[HISS] near-interfacial H_i defect in the a-HfO₂/single-layer WS₂ heterostructure, 0.4 Å from interface 2 on the monolayer WS₂ side, q = +1: bonded to 1 O, q = -1: bonded to 1 Hf (remark: one site in one model; a metastable level in HSE06; the same calculation in HSE06 missed its lab check): defect level (0/-1) above the valence band edge of monolayer WS₂ = 1.32 eV